Simulation summary

| formula | space group | system | method | calculated E_gap [eV] |
|---|---|---|---|---|
| Ca3Ga2O6 | I4/mmm | at p = 3 GPa | HSE | 3.42 |